Simulation summary

Task: estimate the DFT-HSE06 result for tetragonal Li6CrO5Br [I-4m2, no. 119].
Answer: calculated band-gap energy 2.33 eV

Task: estimate the DFT-r2SCAN result for orthorhombic La2RuAg [Amm2, no. 38].
Answer: imaginary part of the dielectric constant due to interband transitions at 0.5 eV 29, imaginary part of the dielectric constant due to interband transitions at 0.75 eV 41, imaginary part of the dielectric constant due to interband transitions at 1 eV 38, imaginary part of the dielectric constant due to interband transitions at 1.25 eV 34, imaginary part of the dielectric constant due to interband transitions at 1.5 eV 26 and imaginary part of the dielectric constant due to interband transitions at 2 eV 19

Task: estimate the r2SCAN+rVV10 result for triclinic KAl2Br8 [P-1, no. 2].
Answer: energy above the convex hull 75 meV/atom, atomization energy per atom 3.08 eV/atom and ρ 3.26 g/cm3

Task: estimate the r2SCAN+U result for cubic Ba2NiPtO6 [Fm-3m, no. 225].
Answer: B0 140 GPa

Task: estimate the DFT-r2SCAN result for Sc3Zr3MnSb2 [P-62m].
Answer: cell volume per atom 22.5 Å³/atom

Task: estimate the r2SCAN+U shifted to the HSE06 gap result for monoclinic Mn7V5O16 [P2_1/c, no. 14].
Answer: calculated absorption onset energy minus bandgap 0.04 eV, direct-transition absorption onset at α = 10 × 10⁴ cm⁻¹ 2.02 eV, direct contribution to the absorption coefficient at 589 nm 13 per μm and ideal PCE at 0.5 μm absorber thickness (direct transitions only) 27.2 %

Q: What does r2SCAN+U give for YCuF5 [C2/c]?
A: The principal component of the electric field gradient at the yttrium site is 1.89 ×10²¹ V/m², the asymmetry parameter η of the Y EFG tensor is 0.81, the principal component of the electric field gradient at the copper site is -21.8 ×10²¹ V/m², the asymmetry parameter η of the Cu EFG tensor is 0.79, the Cu quadrupolar coupling magnitude is 116 MHz and the highest-frequency Cu NQR line is 63.7 MHz.

Task: estimate the r2SCAN+U result for monoclinic SrMo2O2(P2O7)2 [P2_1/c, no. 14].
Answer: electron density-of-states effective mass 25 m_0, conduction-band effective DOS at room temperature 3.2e+21 cm⁻³, energy separation to the next conduction band of the same spin 0.00 eV, hole DOS effective mass 24 m_0, effective valence band density of states (300 K) 3e+21 cm⁻³ and separation of the two highest valence bands in the VBM spin channel 0.00 eV